First-principles data

DFT-r2SCAN run on monoclinic BaLa₂Mn₃N₆ (C2) finished: bulk elastic modulus = 123 GPa